First-principles data

monoclinic HfO2 [P21/c], Ba on Hf's site next to In on Hf's site; r²SCAN; binding energy of the complex (Ba_Hf′′ + In_Hf′ -> (Ba_Hf–In_Hf)′′′, energy cost of separating the pair) -0.09 eV